{"formula": "bare Ru(0001)", "case": "reaction MoO2Cl2 → MoOCl2* + O* at a full inhibitor layer of butylphosphonic acid (bound by BuPO3H2 → PC4H10O3* + ½ H2; 5.7 per nm²), 1.57 nm² cell, gas at 10 Pa", "xc": "transition-state theory on r2SCAN+rVV10", "remark": "not checked against measurements; an inhibitor lifts off the surface, over an unknown barrier; from a constrained structure, not a true saddle; includes a rearrangement of the surface; other bonds change too; the adsorbed precursor is ionized, so this holds only at about one per cell; the inhibitors move aside, over an unknown barrier; the product can fall back, so it assumes a further step that takes 1 s; the reference layer relaxed to a lower form; the top may be a constrained point on the way into the layer; with estimated vibrations", "log10 of the net rate per site in s⁻¹ at 250 °C, for this reaction in the absence of competing ones": -17.5, "log10 of the net rate per site in s⁻¹ at 400 °C, for this reaction in the absence of competing ones": -13.6, "log10 of the net rate per site in s⁻¹ at 550 °C, for this reaction in the absence of competing ones": -12.6}
{"formula": "amorphous HfO2 surface with an OH density of 6.7 nm⁻²", "case": "reaction O-H* + Ru(EtCp)(NC4H4) → O-Ru(EtCp)* + pyrrole (Ru(EtCp)(NC4H4) = (ethylcyclopentadienyl)(pyrrolyl)ruthenium), 10 Pa gas pressure, 1.19 nm² cell", "xc": "transition-state theory on ωB97M-V//r2SCAN+rVV10", "remark": "r2SCAN+rVV10 missed its lab check on sticking probabilities; one patch of a glass that a learned potential made", "log10 of the net rate per site in s⁻¹ at 150 °C, for this reaction in the absence of competing ones": -12.3, "log10 of the net rate per site in s⁻¹ at 250 °C, for this reaction in the absence of competing ones": -7.0, "log10 of the net rate per site in s⁻¹ at 350 °C, for this reaction in the absence of competing ones": -3.7, "log10 of the net rate per site in s⁻¹ at 450 °C, for this reaction in the absence of competing ones": -2.7}
{"formula": "amorphous SiO2 surface with an OH density of 4.1 nm⁻²", "case": "reaction O-H* + Ru(EtCp)2 → O-Ru(EtCp)* + EtCpH (Ru(EtCp)2 = bis(ethylcyclopentadienyl)ruthenium) at a full inhibitor layer of (3-aminopropyl)triethoxysilane (bound by APTES + H* → SiC7H18NO2* + C2H6O; 1.4 per nm²), 10 Pa gas pressure, 1.45 nm² cell", "xc": "transition-state theory on rev-vdW-DF2//r2SCAN+rVV10", "remark": "not checked against measurements; an unconfirmed saddle; one patch of a glass that a learned potential made; the separated products may be too high; the slab has a lower form; with estimated vibrations", "log10 of the net rate per site in s⁻¹ at 150 °C, for this reaction in the absence of competing ones": -26.7, "log10 of the net rate per site in s⁻¹ at 250 °C, for this reaction in the absence of competing ones": -22.2, "log10 of the net rate per site in s⁻¹ at 350 °C, for this reaction in the absence of competing ones": -19.1}
{"formula": "a-Si3N4 surface bearing 4.3 NH2 groups and 4.3 NH groups per nm²", "case": "reaction [C2H3O2]* + HfCp2Me2 → Me* + [C2H3O2]Hf(C5H5)2Me (HfCp2Me2 = bis(cyclopentadienyl)dimethylhafnium) at a full inhibitor layer of acetic acid (bound by AcOH + NH2* → C2H3O2* + NH3; 4.3 per nm²), 10 Pa gas pressure, 1.16 nm² cell", "xc": "transition-state theory on HSE06-D3(BJ)//r2SCAN+rVV10", "remark": "not checked against measurements; from a constrained structure, not a true saddle; its edge-sharing tetrahedra may be unusually reactive; one patch of a glass that a learned potential made; other bonds change too; the slab has a lower form; the true top may be higher; with estimated vibrations", "log10 of the net rate per site in s⁻¹ at 150 °C, for this reaction in the absence of competing ones": -24.8, "log10 of the net rate per site in s⁻¹ at 250 °C, for this reaction in the absence of competing ones": -20.6, "log10 of the net rate per site in s⁻¹ at 350 °C, for this reaction in the absence of competing ones": -17.8}